[DFT-r2SCAN] tetragonal Co2PtNi2Al5 (P4mm, tetragonal), neutral aluminum-on-nickel antisite defect (Al_{Ni}) (site 1 of 2), supercell size: 40 atoms: density of states N(E) averaged over approximately EF ± 0.4 eV = 0.430 states/eV per atom
[DFT-HSE06] Sc5Te3 (P63/mcm), Zr substituting for Sc (8-fold site), 10% Zr: density of states N(E) averaged over approximately EF ± 0.4 eV = 0.582 states/eV per atom
[DFT-r2SCAN] triclinic Fe4Rh4Ni5 (P-1, triclinic), neutral rhodium vacancy (V_{Rh}), supercell size: 26 atoms: density of states N(E) averaged over approximately EF ± 0.4 eV = 0.707 states/eV per atom, spin polarization around the Fermi energy = -42.81 %, net spin magnetization integrated over the cell = 38.32 Bohr magnetons, largest on-site spin moment = 3.288 Bohr magnetons
[DFT-HSE06] rhombohedral BiInNi2O6 (R3, rhombohedral), neutral nickel vacancy (V_{Ni}) (site 1 of 2), 40-atom cell, μi = μi(pure element) (remark: doubtful: it includes the strain energy of another functional's geometry): E_form = 1.75 eV
[HSE06+D3(BJ)] monoclinic La2Te5 (P21/m, monoclinic), tellurium-site phosphorus (P_{Te}) (site 5 of 5), 1/20 substitution: density of states N(E) averaged over approximately EF ± 0.4 eV = 0.169 states/eV per atom
[mBEEF] spinel ZnGa2O4, gallium-site rhenium (Re_{Ga}), 6.25% Re substitution: net spin magnetization integrated over the cell = 2.073 Bohr magnetons, largest on-site spin moment = 1.804 Bohr magnetons
[GFN1-xTB (tight binding)] hexagonal ZrWMo2S8 (P-6m2, hexagonal), sulfur-site nitrogen (N_{S}) (site 1 of 4), 1/24 substitution (remark: doubtful: the cells may differ in a second way, such as a distortion that only some of them made, so their differences needn't come from the stated change): density of states N(E) averaged over approximately EF ± 0.4 eV = 0.247 states/eV per atom
[DFT-PBEsol] ZrTi2SnSe8, neutral titanium vacancy (V_{Ti}) in a sheet, supercell size: 24 atoms (remark: doubtful: this method may have relaxed the cell to another structure than the given one): electron affinity χ = 5.72 eV
[SCAN+rVV10] MnPtSe2S2 (P2/m) (remark: not the ground state): atomic volume = 20.3 Å³/atom
[DFT-PBEsol] TiFePt2 (I4/mmm): density of states N(E) averaged over approximately EF ± 0.2 eV = 0.605 states/eV per atom, Fermi-surface average of vF = 4.129 10⁵ m/s, spin polarization around the Fermi energy = -30.91 %, G_Hill = 121.9 GPa, aggregate Young's modulus Y (VRH) = 311.2 GPa, c11 = 333.7 GPa
[DFT-PBEsol] trigonal GaAlP2 (P3m1, trigonal), neutral phosphorus vacancy (V_{P}) (site 7 of 8), 48-atom cell, μi = μi(pure element): E_form = 3.89 eV
[BEEF-vdW] monoclinic Hf2Zr4TiN7 (Cm, monoclinic), neutral zirconium vacancy (V_{Zr}) (site 4 of 4), supercell size: 42 atoms: density of states N(E) averaged over approximately EF ± 0.4 eV = 0.325 states/eV per atom
[DFT-r2SCAN] Mg4YCu (Cmmm), Cd substituting for Mg (site 2 of 6), 1 in 32: substitution energy = -0.30 eV
[DFT-HSE06] rhombohedral BaSnO3(11-20) surface (R-3, rhombohedral), 11.4 Å slab: γ_surf = 0.64 J m⁻²
[r2SCAN+SOC] tetragonal BaMgAu(101) surface (P4/nmm, tetragonal), 11.9 Å slab: γ_surf = 0.69 J m⁻²
[DFT-PBEsol] tetragonal NbRh5Si (P4/mmm, tetragonal), neutral rhodium-on-niobium antisite defect (Rh_{Nb}), 28-atom cell, μi = μi(pure element): E_form = 2.80 eV